Computed values

the aqueous cleavage of the Si-Si bond of Si(OH)3-SiH2OH (a cluster model of silicon) by F⁻ (3 further explicit waters, etchant at 1 mol/L, associative path) was studied in PBE0-D3(BJ)/SMD//B3LYP-D4 (remark: this method missed its lab check), where its Gibbs energy of the reactant complex relative to the separated reactants (25 °C) equals 1.3 kJ/mol, its Gibbs energy of the first transition state relative to the separated reactants (Si-F forms, 25 °C) equals 37.3 kJ/mol, its Gibbs energy of the first intermediate relative to the separated reactants (adduct, 25 °C) equals 25.0 kJ/mol, its Gibbs energy of the second transition state relative to the separated reactants (Si-Si breaks, 25 °C) equals 61.7 kJ/mol, its Gibbs energy of the second intermediate relative to the separated reactants (with the bond broken and a new group on the center, 25 °C) equals 33.6 kJ/mol and its Gibbs energy of the third transition state relative to the separated reactants (H transfer, 25 °C) equals 34.2 kJ/mol.

the aqueous cleavage of the Si-O bond of Si(CH2NH2)(OH)2-OSiH3 (a cluster model of a low-k film or a silane's monolayer) by OH⁻ (3 additional explicit H₂O, etchant at 1 mol L⁻¹, associative reaction path) was studied in ωB97M-V/C-PCM//B3LYP-D4 (remark: this method missed its lab check), where its Gibbs energy of the reactant complex relative to the separated reactants (25 °C) equals -59.9 kJ/mol, its Gibbs energy of the first transition state relative to the separated reactants (Si-O forms and H transfer, 25 °C) equals -2.1 kJ/mol, its Gibbs energy of the intermediate relative to the separated reactants (adduct, 25 °C) equals -32.6 kJ/mol, its Gibbs energy of the second transition state relative to the separated reactants (Si-O breaks, 25 °C) equals -15.4 kJ/mol and its Gibbs energy of the product complex relative to the separated reactants (25 °C) equals -45.5 kJ/mol.

Si–O bond cleavage in SiF₃-OSiH₃ (a cluster model of SiO₂) by HF in aqueous solution (3 additional explicit H₂O, etchant at 1 mol L⁻¹, associative reaction path) was studied in ωB97M-V/C-PCM//B3LYP-D4 (remark: this method missed its lab check), where its Gibbs energy of the reactant complex relative to the separated reactants (25 °C) equals 29.6 kJ/mol, its Gibbs energy of the first transition state relative to the separated reactants (Si-F forms and 2 H transfers, 25 °C) equals 44.2 kJ/mol, its Gibbs energy of the first intermediate relative to the separated reactants (adduct, 25 °C) equals 14.0 kJ/mol, its Gibbs energy of the second transition state relative to the separated reactants (Si-O forms and H transfer, 25 °C) equals 33.6 kJ/mol, its Gibbs energy of the second intermediate relative to the separated reactants (adduct, 25 °C) equals 25.5 kJ/mol and its Gibbs energy of the third intermediate relative to the separated reactants (adduct, 25 °C) equals 8.4 kJ/mol.

the aqueous cleavage of the Si-N bond of Si(OSi(OH)3)(OH)2-NHSiH3 (a cluster model of nitride with silica on it) by HF2⁻ (3 additional explicit H₂O, etchant at 1 mol L⁻¹, associative reaction path) was studied in LC-ωPBE-D3(BJ)/SMD//B3LYP-D4 (remark: this method missed its lab check), where its Gibbs energy of the reactant complex relative to the separated reactants (25 °C) equals 12.7 kJ/mol, its Gibbs energy of the first transition state relative to the separated reactants (Si-F forms, 25 °C) equals 45.6 kJ/mol, its Gibbs energy of the first intermediate relative to the separated reactants (adduct, 25 °C) equals 23.0 kJ/mol, its Gibbs energy of the second transition state relative to the separated reactants (2 H transfers, 25 °C) equals 43.3 kJ/mol, its Gibbs energy of the second intermediate relative to the separated reactants (adduct, 25 °C) equals -10.5 kJ/mol and its Gibbs energy of the third transition state relative to the separated reactants (Si-N breaks, 25 °C) equals 4.7 kJ/mol.

Within r²SCAN-D4/SMD//B3LYP-D4, the reaction of Si(OSiH₃)₂(OH)–OSiH₃ (model compound for SiO₂) with H₃PO₄ and the H₃O⁺ ion that cleaves the Si–O linkage in water (3 additional explicit water molecules, 1 M preassociated etchant, associative pathway) (remark: this method missed its lab check) is found to have a Gibbs energy of the reactant complex relative to the separated reactants (25 °C) of 20.9 kJ/mol, a Gibbs energy of the first transition state relative to the separated reactants (Si-O forms, 25 °C) of 53.5 kJ/mol, a Gibbs energy of the first intermediate relative to the separated reactants (adduct, 25 °C) of 44.6 kJ/mol, a Gibbs energy of the second transition state relative to the separated reactants (H transfer, 25 °C) of 63.9 kJ/mol, a Gibbs energy of the second intermediate relative to the separated reactants (adduct, 25 °C) of 64.1 kJ/mol and a Gibbs energy of the third intermediate relative to the separated reactants (adduct, 25 °C) of 63.6 kJ/mol.

Within ωB97M-V/C-PCM//B3LYP-D4, the aqueous-phase scission of the Si-C linkage by HF₂⁻ in the SiF₃-CH₃ cluster representing an organosilicate low-κ dielectric (4 additional explicit H₂O, etchant at 1 mol L⁻¹, associative reaction path) (remark: this method missed its lab check) is found to have a Gibbs energy of the reactant complex relative to the separated reactants (25 °C) of 35.2 kJ/mol, a Gibbs energy of the first transition state relative to the separated reactants (Si-F forms, 25 °C) of 37.5 kJ/mol, a Gibbs energy of the first intermediate relative to the separated reactants (adduct, 25 °C) of 3.0 kJ/mol, a Gibbs energy of the second transition state relative to the separated reactants (Si-F forms and H transfer, 25 °C) of 29.1 kJ/mol, a Gibbs energy of the second intermediate relative to the separated reactants (adduct, 25 °C) of 33.0 kJ/mol and a Gibbs energy of the third transition state relative to the separated reactants (Si-C breaks and 3 H transfers, 25 °C) of 113.1 kJ/mol.

Within LC-ωPBE-D3(BJ)/SMD//B3LYP-D4, Ga–N bond cleavage in GaCl₂(H₂O)-NH₂ (a cluster model of GaN) by HF in aqueous solution (pathway with the entering group first bound to the metal, at 1 M etchant with 3 more explicit waters) (remark: this method missed its lab check; includes the metal's uptake of water; the metal may hold too few waters) is found to have a Gibbs energy of the reactant complex relative to the separated reactants (25 °C) of 14.0 kJ/mol, a Gibbs energy of the first transition state relative to the separated reactants (Ga-F forms and H transfer, 25 °C) of 40.6 kJ/mol, a Gibbs energy of the intermediate relative to the separated reactants (with the bond whole and a new group other than water on the metal, 25 °C) of 3.2 kJ/mol, a Gibbs energy of the second transition state relative to the separated reactants (Ga-N breaks and H transfer, 25 °C) of 55.0 kJ/mol and a Gibbs energy of the product complex relative to the separated reactants (25 °C) of -5.5 kJ/mol.

the aqueous cleavage of the In-N bond of In(OH)2(H2O)-NHIn(OH)2(H2O) (a cluster model of InN) by H2O2 (keeping its O-O bond) (pathway with the entering group first bound to the metal, at 1 M etchant with 3 more explicit waters) was studied in PBE0-D3(BJ)/SMD//B3LYP-D4 (remark: this method missed its lab check; includes the metal's uptake of water; the metal may hold too few waters; forms with a further bridge, which can be much lower, were left out), where its Gibbs energy of the reactant complex relative to the separated reactants (25 °C) equals -28.7 kJ/mol, its Gibbs energy of the first transition state relative to the separated reactants (In-O forms and H transfer, 25 °C) equals -0.2 kJ/mol, its Gibbs energy of the intermediate relative to the separated reactants (with the bond whole and a new group other than water on the metal, 25 °C) equals -26.6 kJ/mol, its Gibbs energy of the second transition state relative to the separated reactants (In-N breaks, 25 °C) equals 36.0 kJ/mol and its Gibbs energy of the product complex relative to the separated reactants (25 °C) equals -21.7 kJ/mol.

aqueous Si-O scission with HF₂⁻ as the etching species (Si(OSiH₃)₂(OH)-OH cluster for SiO₂) (3 additional explicit H₂O, etchant at 1 mol L⁻¹, associative reaction path) was studied in ωB97M-V/SMD//B3LYP-D4 (remark: this method missed its lab check), where its Gibbs energy of the reactant complex relative to the separated reactants (25 °C) equals 11.2 kJ/mol, its Gibbs energy of the first transition state relative to the separated reactants (Si-F forms, 25 °C) equals 49.2 kJ/mol, its Gibbs energy of the first intermediate relative to the separated reactants (adduct, 25 °C) equals 29.5 kJ/mol, its Gibbs energy of the second transition state relative to the separated reactants (2 H transfers, 25 °C) equals 42.7 kJ/mol, its Gibbs energy of the second intermediate relative to the separated reactants (adduct, 25 °C) equals 31.2 kJ/mol and its Gibbs energy of the product complex relative to the separated reactants (25 °C) equals 11.9 kJ/mol.

the aqueous cleavage of the Si-N bond of Si(NH2)2F-NH2 (a cluster model of silicon nitride) by HF (3 further explicit waters, etchant at 1 mol/L, associative path) was studied in DLPNO-CCSD(T)/CBS//B3LYP-D4 plus ωB97M-V/SMD solvation (remark: this method missed its lab check), where its Gibbs energy of the reactant complex relative to the separated reactants (25 °C) equals 18.8 kJ/mol, its Gibbs energy of the first transition state relative to the separated reactants (Si-F forms, 25 °C) equals 25.4 kJ/mol, its Gibbs energy of the first intermediate relative to the separated reactants (adduct, 25 °C) equals -45.8 kJ/mol, its Gibbs energy of the second intermediate relative to the separated reactants (adduct, 25 °C) equals -46.5 kJ/mol, its Gibbs energy of the second transition state relative to the separated reactants (Si-N breaks, 25 °C) equals -21.7 kJ/mol and its Gibbs energy of the product complex relative to the separated reactants (25 °C) equals -127.6 kJ/mol.

Si–O bond cleavage in Si(OH)₃-OTi(OH)₃ (titanium silicate cluster model) by HF with H₃O⁺ in aqueous solution (3 additional explicit water molecules, 1 M preassociated etchant, associative pathway) was studied in LC-ωPBE-D3(BJ)/SMD//B3LYP-D4 (remark: this method missed its lab check; includes the metal's uptake of water; the metal may hold too few waters; forms with a further bridge, which can be much lower, were left out), where its Gibbs energy of the reactant complex relative to the separated reactants (25 °C) equals 9.7 kJ/mol, its Gibbs energy of the first transition state relative to the separated reactants (Si-F forms, 25 °C) equals 46.4 kJ/mol, its Gibbs energy of the first intermediate relative to the separated reactants (adduct, 25 °C) equals 16.6 kJ/mol, its Gibbs energy of the second transition state relative to the separated reactants (H transfer, 25 °C) equals 19.3 kJ/mol, its Gibbs energy of the second intermediate relative to the separated reactants (adduct, 25 °C) equals 11.8 kJ/mol and its Gibbs energy of the third transition state relative to the separated reactants (H transfer, 25 °C) equals 37.9 kJ/mol.

Within DLPNO-CCSD(T)/CBS//B3LYP-D4 plus ωB97M-V/SMD solvation, Si nitride Si-N bond cleavage by HF₂⁻ (Si(NH₂)₂F-NHSiH₃ cluster, aqueous phase) (3 additional explicit H₂O, etchant at 1 mol L⁻¹, associative reaction path) (remark: this method missed its lab check) is found to have a Gibbs energy of the reactant complex relative to the separated reactants (25 °C) of 26.0 kJ/mol, a Gibbs energy of the first transition state relative to the separated reactants (Si-F forms, 25 °C) of 46.0 kJ/mol, a Gibbs energy of the first intermediate relative to the separated reactants (adduct, 25 °C) of -36.3 kJ/mol, a Gibbs energy of the second transition state relative to the separated reactants (Si-F forms, 25 °C) of 16.1 kJ/mol, a Gibbs energy of the second intermediate relative to the separated reactants (adduct, 25 °C) of -12.6 kJ/mol and a Gibbs energy of the third transition state relative to the separated reactants (H transfer, 25 °C) of 8.4 kJ/mol.

Al–O bond cleavage in AlF₂(H₂O)-OAl(OH)₂(H₂O) (a cluster model of Al₂O₃) by H₃PO₄ in aqueous solution (pathway with the entering group first bound to the metal, at 1 M etchant with 3 more explicit waters) was studied in r²SCAN-D4/SMD//B3LYP-D4 (remark: this method missed its lab check; includes the metal's uptake of water; the metal may hold too few waters; forms with a further bridge, which can be much lower, were left out), where its Gibbs energy of the reactant complex relative to the separated reactants (25 °C) equals -27.5 kJ/mol, its Gibbs energy of the first transition state relative to the separated reactants (Al-O forms, 25 °C) equals -12.6 kJ/mol, its Gibbs energy of the intermediate relative to the separated reactants (with the bond whole and a new group other than water on the metal, 25 °C) equals -54.6 kJ/mol, its Gibbs energy of the second transition state relative to the separated reactants (Al-O breaks, 25 °C) equals -21.4 kJ/mol and its Gibbs energy of the product complex relative to the separated reactants (25 °C) equals -45.4 kJ/mol.

Within ωB97M-V/SMD//B3LYP-D4, the aqueous reaction of HF with the hydrogen-terminated Si10 cage that cleaves the Si(OH)F-Si bond at an edge site representing the (100) surface (3 additional explicit H₂O, etchant at 1 mol L⁻¹, associative reaction path) (remark: this method missed its lab check) is found to have a Gibbs energy of the reactant complex relative to the separated reactants (25 °C) of 16.6 kJ/mol, a Gibbs energy of the first transition state relative to the separated reactants (Si-F forms and 2 H transfers, 25 °C) of 37.3 kJ/mol, a Gibbs energy of the first intermediate relative to the separated reactants (adduct, 25 °C) of 21.2 kJ/mol, a Gibbs energy of the second transition state relative to the separated reactants (Si-Si breaks, 25 °C) of 50.4 kJ/mol, a Gibbs energy of the second intermediate relative to the separated reactants (with the bond broken and a new group on the center, 25 °C) of 42.7 kJ/mol and a Gibbs energy of the product complex relative to the separated reactants (25 °C) of -85.9 kJ/mol.

Within PBE0-D3(BJ)/SMD//B3LYP-D4, the aqueous cleavage of the Ge-Ge bond of GeH2(GeH3)-GeH3 (a cluster model of germanium) by HF with acetic acid (3 further explicit waters, etchant at 1 mol/L, its parts already together, direct path with no adduct) (remark: this method missed its lab check) is found to have a Gibbs energy of the reactant complex relative to the separated reactants (25 °C) of 26.4 kJ/mol, a Gibbs energy of the transition state relative to the separated reactants (Ge-F forms, Ge-Ge breaks and 2 H transfers, 25 °C) of 160.1 kJ/mol and a Gibbs energy of the product complex relative to the separated reactants (25 °C) of 50.4 kJ/mol.

Within LC-ωPBE-D3(BJ)/SMD//B3LYP-D4, aqueous Si-O scission with HF₂⁻ as the etching species (Si(OSiH₃)₂Cl-OSiH₃ cluster for SiO₂) (3 additional explicit H₂O, etchant at 1 mol L⁻¹, associative reaction path) (remark: this method missed its lab check) is found to have a Gibbs energy of the reactant complex relative to the separated reactants (25 °C) of 37.4 kJ/mol, a Gibbs energy of the first transition state relative to the separated reactants (Si-F forms, 25 °C) of 48.7 kJ/mol, a Gibbs energy of the first intermediate relative to the separated reactants (adduct, 25 °C) of 29.3 kJ/mol, a Gibbs energy of the second intermediate relative to the separated reactants (adduct, 25 °C) of 40.1 kJ/mol, a Gibbs energy of the third transition state relative to the separated reactants (Si-O breaks, 25 °C) of 53.5 kJ/mol and a Gibbs energy of the product complex relative to the separated reactants (25 °C) of 6.8 kJ/mol.